Computed values

Hg₂GeSiSb₄ (space group I4̄, #82) by DFT (PBEsol) -> shear modulus (VRH average) 21.99 GPa, Hill Young's modulus E_H 57.49 GPa, elastic tensor component C11 70.45 GPa, elastic tensor component C12 39.58 GPa, elastic tensor component C13 40.34 GPa, elastic tensor component C33 66.57 GPa
Nb₂TiMo₄ (space group R3m, #160) by DFT (PBEsol) -> elastic tensor component C33 308.0 GPa, elastic tensor component C44 103.6 GPa, isotropic Poisson ratio (VRH) 0.345, speed of sound (longitudinal, polycrystalline) 5.960 km/s, polycrystalline shear wave velocity 2.901 km/s, Debye temperature (elastic) 386.2 K
W₂SSe₃ (space group P3m1, #156) by r2SCAN+rVV10 -> theoretical density 8.816 g cm⁻³, ⟨d_NN⟩ 2.491 Å, average bond length from Se to its 3 closest atoms 2.526 Å
GaPSe4 (space group P-42c) by PBEsol+D3(BJ) (remark: doubtful: it relaxed to a cell whose proportions differ from the given one's by over 8%) -> hole conductivity effective mass (directional harmonic mean) 0.584 m₀
HgPSeS₂ (space group C2/m, #12) by rVV10 -> volume per atom 25 A^3/atom
ScTaAg (space group P4/nmm, #129) by HISS -> calculated energy band gap 0.0 eV
NaLiSrSiO4 (space group I-4), -2% biaxial strain in the (001) plane by AM05 -> volume per atom 12 A^3/atom
BeCu₂GeTe₄ (space group I4̄2m, #121) by mBEEF -> density of electronic states g(E) within roughly 0.2 eV on either side of the Fermi level 0.109 states/eV per atom